DFT results

Formula & System & Method & Remark & Total adsorption energy of the two co-adsorbed reactants (negative for exothermic adsorption) [eV] & E(separated products) − E(separated reactants) [eV] & Reaction energy ΔE$_r$ (free reactants to adsorbed products, desorption excluded) [eV] & Energy required to desorb both gaseous products [eV] \\
\hline
hydroxylated (101) face of α-cristobalite (SiO$_2$) bearing 4.9 Q³ silanols per nm² & etch step (*NH)SiF3 + HF(g) + H2O(g) → *NH2 + H2O(g) + SiF4(g) (HF breaking the last Si-N back bond, with H2O as the proton's relay), 1.63 nm² cell & HSE06-D3(BJ)//r2SCAN+rVV10 with a ωB97M-V cluster correction & not checked against measurements & -1.22 & -0.58 & -1.32 & 0.73 \\